Simulation summary

formula & space group & system & method & N–N bond length at the defect [Å] \\
\hline
alpha-quartz germanium dioxide & P3_121, trigonal & substitutional N impurity at the O site complexed with a substitutional N impurity at the O site (N_O–N_O), charge +1, C1 symmetry & PBEsol at r2SCAN's lattice & 1.357 \\